First-principles data

## hydroxylated alpha-phase Al<sub>2</sub>O<sub>3</sub> (0001) with 15.3 × 10¹⁴ bridging OH groups per cm², F atom (bonded to Al; accepting 2 H bonds from O) of intact adsorbed AlMe2F, adsorption density 0.73 nm⁻²
PBEsol ΔSCF on r2SCAN+rVV10 geometries results
remark: not checked against measurements
core-level F 1s binding-energy shift (relative to F bonded to Al in gaseous AlMe2F): -1.96 eV

## HfO<sub>2</sub> (amorphous, 6.7 surface OH per nm²), F atom (bonded to C; one of 5 alike) of intact adsorbed hexafluoroacetylacetone (enol), adsorption density 0.84 nm⁻²
r2SCAN ΔSCF on r2SCAN+rVV10 geometries results
remark: not checked against measurements; one small patch, and a learned potential made the glass; at best metastable, as a reacted form is lower; a bond of the surface opens
F 1s XPS chemical shift from F in the 1.34 Å F–C bond of gas-phase hexafluoroacetylacetone (Hhfac): -1.54 eV
initial-state part of the F 1s shift (relative to F bonded to C in gaseous Hhfac, 1.34 Å from its heavy neighbour): -0.43 eV
final-state (screening) part of the F 1s shift (relative to F bonded to C in gaseous Hhfac, 1.34 Å from its heavy neighbour): -1.11 eV

## α-cristobalite SiO2(101) with 4.9 single silanols per nm², F atom (in a molecule with no bond to the surface; bonded to H; accepting 2 H bonds from O, donating an H bond to O) of intact adsorbed HF, coverage 0.61 per nm²
PBEsol ΔSCF on r2SCAN+rVV10 geometries results
remark: not checked against measurements
chemical shift ΔE<sub>b</sub> of the fluorine 1s binding energy relative to fluorine bonded to hydrogen in HF vapour: -1.86 eV

## Ru(0001)-(2×2) with 0.25 ML of O in hcp sites, F atom (in C4F5; bonded to C; F-C 1.31 Å) of reacted hexafluorobutadiene (split into F (on Ru) and C4F5 (on O and Ru)), adsorption density 0.99 nm⁻²
RPBE ΔSCF on r2SCAN+rVV10 geometries results
remark: not checked against measurements; other products may be lower
F 1s XPS chemical shift from F in the 1.31 Å F–C bond of gas-phase C<sub>4</sub>F<sub>6</sub> (work function of the adsorbate-free surface added): -2.87 eV

## adsorbate-free Si(100) with buckled Si-Si dimers in a p(2×2) arrangement, F atom (bonded to Si of the surface) of reacted BF3 (split into BF2 (on Si) and F (on Si)), adsorption density 0.85 nm⁻²
r2SCAN ΔSCF on r2SCAN+rVV10 geometries results
remark: not checked against measurements; other products may be lower
chemical shift ΔE<sub>b</sub> of the fluorine 1s binding energy relative to fluorine bonded to boron in BF<sub>3</sub> vapour: -4.19 eV
initial-state component of the F 1s binding energy shift with respect to F bound to B in gaseous BF<sub>3</sub>: -0.90 eV
final-state relaxation contribution to the F 1s chemical shift from fluorine bonded to boron in the free BF<sub>3</sub> molecule: -3.29 eV

## (2×2) phase of fcc-site O on Ir(111) at 1/4 ML coverage, F atom (in F2S; bonded to S; one of 2 alike) of reacted SF4 (split into F2OS (with O from the slab, on Ir) and 2 × F (on Ir)), adsorption density 0.98 nm⁻²
PBEsol ΔSCF on r2SCAN+rVV10 geometries results
remark: not checked against measurements; other products may be lower
F 1s XPS chemical shift (work function of the adsorbate-free surface added) from the average of the chemically distinct F atoms bonded to S in gas-phase SF<sub>4</sub>: -2.32 eV

## monoclinic InGaZnO<sub>4</sub> (space group P2/m), interstitial F atom paired with an interstitial F atom, Ga and Zn ordered in rows, charge 0, on the O site with 2 Ga at 1.89 to 1.90 Å and 2 Zn at 1.99 to 2.34 Å, atom: F with 2 Ga at 1.92 to 1.94 Å, 1 Zn at 2.30 Å, 1 F at 2.42 Å and 4 O at 2.43 to 2.47 Å, part of the defect
PBEsol ΔSCF on r2SCAN geometries results
remark: such values missed their lab check, which had only other elements
F 1s core-level shift with respect to F_O in the +1 charge state: -1.08 eV